First-principles data

When orthorhombic-I ZrO2 (space group Pbca) (+1.6% biaxial strain in the (001) plane) is calculated with TASK, the electron band mass is 1.45 m₀.
We ran rev-vdW-DF2 on SiP$_{2}$O$_{6}$F$_{2}$ (space group #147) (+0.75% biaxial strain parallel to (0001)) and found that its electron band mass is 0.55 m₀.
When LaAlTiO$_{5}$ (space group #15) is calculated with PBEsol (remark: doubtful), the electron band mass is 3.00 m₀.
When PAt$_{3}$ (space group #148) (+0.75% biaxial strain parallel to (0001)) is calculated with rev-vdW-DF2 (remark: doubtful), the electron band mass is 0.25 m₀.
When rock-salt CaO (space group Fm-3m) (-3.6% biaxial strain in the (110) plane, other dimensions held) is calculated with r2SCAN, the electron band mass is 0.54 m₀. In the lab, unstrained CaO (phase not stated) shows an electron mass of 0.68 m_e (700 to 800 K, polaron, Hall mobility).
We ran HISS on ordered Mg$_{0.2}$Cd$_{0.4}$Zn$_{0.4}$O (space group #8) and found that its electron band mass is 0.30 m₀.
When BeMg$_{3}$S$_{2}$Se$_{2}$ (space group #160) (-1.5% biaxial strain parallel to (10-10)) is calculated with rSCAN, the electron band mass is 0.27 m₀.
We ran vdW-DF-C09 on C$_{5}$H$_{5}$NO$_{3}$S (space group #14) (at p = 4 GPa) and found that its electron band mass is 1.76 m₀.
When Li$_{2}$HgSiSe$_{4}$ (space group #121) is calculated with WC, the electron band mass is 0.16 m₀.
We ran HSE06 on Na$_{2}$AuGaF$_{6}$ (space group #12) (+1% biaxial strain parallel to (100)) and found that its electron band mass is 0.80 m₀.
We ran PBEsol on Ca$_{2}$BiInS$_{5}$ (space group #36) (at p = 4 GPa) and found that its electron band mass is 0.27 m₀.
We ran PBEsol on MgLaNO (space group Pca21) (remark: doubtful) and found that its electron band mass is 1.50 m₀.